First-principles data

Formula & Case & Functional & Remark & Result \\
\hline
low-density amorphous InGaZnO4 (4.75 g/cm³) & In atom (with a share of the trapped electrons; neighbours O at 2.14, 2.20 and 2.38 Å; nearest metal Zn at 2.75 Å; 3.74 Å from the defect) at an O vacancy holding one H (charge -1; as H on metal; the missing O was bonded to 2 In and 1 Ga; nearest metals Ga at 1.7 Å, In at 1.9 Å, Ga at 3.3 Å, Zn at 3.6 Å and In at 3.7 Å) & r2SCAN & such values missed their lab check, which had only other elements; a learned potential made the glass; it may ionize in a larger cell; metals trap two of the electrons, and in HSE06 such forms are almost never as stable as charge +1 & C_Q(¹¹⁵In) 258 MHz; quadrupolar asymmetry 0.66 \\
amorphous In-Ga-Zn-O (In:Ga:Zn = 10:1:1) & In atom (bonded to 6 O at 2.08 to 2.39 Å), undefected host, quenched structure no. 4 & HSE06 on r2SCAN geometries & such values missed their lab check, which had only other elements; a learned potential made the glass & C_Q(¹¹⁵In) 292 MHz \\
amorphous In-Ga-Zn oxide (In:Ga:Zn = 3:1:2) & In atom (bonded to 6 O; 3.38 Å from the defect) at interstitial H (charge +1; as a hydroxyl; nearest metals In at 2.6 Å, In at 2.7 Å, In at 2.8 Å, Ga at 2.8 Å and In at 2.9 Å) & r2SCAN & such values missed their lab check, which had only other elements; a learned potential made the glass & C_Q(¹¹⁵In) -261 MHz; quadrupolar asymmetry 0.20 \\
In2O3 (amorphous) & In atom (bonded to 5 O at 2.08 to 2.22 Å), undefected host, quenched structure no. 4 & r2SCAN with semicore states & such values missed their lab check, which had only other elements; a learned potential made the glass & C_Q(¹¹⁵In) 208 MHz \\